Calculated properties

| Compound | Case | Method | Remark | Mean reaction energy per molecule [eV] |
|---|---|---|---|---|
| bare Ru(0001) | full inhibitor layer of benzenethiol (bound by PhSH → C6H5S* + ½ H2), 1.57 nm² cell, 1.9 molecules per nm² | r²SCAN+rVV10 | this method missed its lab check on layers' densities and losses | -4.37 |
| clean NiAl(110) | full inhibitor layer of butanethiol (bound by BuSH → C4H9S* + ½ H2), 0.92 nm² surface unit cell, packing density 6.5 molecules/nm² | optB88-vdW//r²SCAN+rVV10 | r2SCAN+rVV10 missed its lab check on layers' densities and losses | -1.28 |
| clean copper (111) surface | full inhibitor layer of CF3C2H4SH (bound by CF3C2H4SH → C3H4SF3* + ½ H2), 1.48 nm² surface unit cell, packing density 6.1 molecules/nm² | optB88-vdW//r²SCAN+rVV10 | r2SCAN+rVV10 missed its lab check on layers' densities and losses | -1.21 |
| a-HfO₂ (6.7 OH/nm²) | full inhibitor layer of (dimethylamino)dimethyl(3,3,3-trifluoropropyl)silane (bound by SiMe2(C2H4CF3)(NMe2) + H* → SiC5H10F3* + C2H7N), 1.19 nm² surface unit cell, packing density 1.7 molecules/nm² | optB88-vdW//r²SCAN+rVV10 | r2SCAN+rVV10 missed its lab check on layers' densities and losses; one patch of a glass that a learned potential made | -1.37 |
| distorted bare cubic TaN(100) surface | full inhibitor layer of bis(dimethylamino)dimethylsilane (bound by SiMe2(NMe2)2 → SiC4H12N* + C2H6N*), 1.54 nm² surface unit cell, packing density 1.3 molecules/nm² | r²SCAN+rVV10 | this method missed its lab check on layers' densities and losses; its electronic state is in doubt | -2.61 |
| Si₀.₅Ge₀.₅(100) carrying OH on the Si and H on the Ge of each dimer, alternately on either side of the row | full inhibitor layer of (dimethylamino)trimethylsilane (bound by SiMe3(NMe2) + H* → SiC3H9* + C2H7N), 1.22 nm² surface unit cell, packing density 3.3 molecules/nm² | optB88-vdW//r²SCAN+rVV10 | r2SCAN+rVV10 missed its lab check on layers' densities and losses | -1.06 |
| clean TiN(100) | full inhibitor layer of (dimethylamino)dimethyl(3,3,3-trifluoropropyl)silane (bound by SiMe2(C2H4CF3)(NMe2) → SiC7H15NF3* + ½ H2), 1.78 nm² surface unit cell, packing density 1.7 molecules/nm² | RPBE//r²SCAN+rVV10 | r2SCAN+rVV10 missed its lab check on layers' densities and losses; this layer may not form | 1.45 |
| amorphous Al2O3 with 7.2 OH per nm² | full inhibitor layer of trimethoxy(phenyl)silane (bound by SiPh(OMe)3 + H* → SiC8H11O2* + CH4O), 1.11 nm² cell, 1.8 molecules per nm² | HSE06-D3(BJ)//r²SCAN+rVV10 | r2SCAN+rVV10 missed its lab check on layers' densities and losses; one patch of a glass that a learned potential made; sensitive to the site; the full layer is bonded otherwise than a lone molecule; the slab has a lower form | -1.28 |
| bare tetragonal W2N(001), of the β-Mo2N type | full inhibitor layer of (dimethylamino)trimethylsilane (bound by SiMe3(NMe2) → SiC5H14N* + ½ H2), 1.46 nm² cell, 2.0 molecules per nm² | r²SCAN+rVV10 | this method missed its lab check on layers' densities and losses; the slab has a lower form | -1.84 |
| clean iridium (111) surface | full inhibitor layer of (dimethylamino)trimethylsilane (bound by SiMe3(NMe2) → SiC5H14N* + ½ H2), 1.59 nm² surface unit cell, packing density 1.9 molecules/nm² | r²SCAN+rVV10 | this method missed its lab check on layers' densities and losses | -1.21 |
| OH-covered wurtzite CoO(0001) (5.7 bridging OH/nm²) as a model for the native oxide on Co | full inhibitor layer of ethanol (bound by EtOH + OH* → C2H5O* + H2O), 1.40 nm² surface unit cell, packing density 5.7 molecules/nm² | rev-vdW-DF2//r²SCAN+rVV10 | r2SCAN+rVV10 missed its lab check on layers' densities and losses; this method nearly closes the oxide's gap | -0.08 |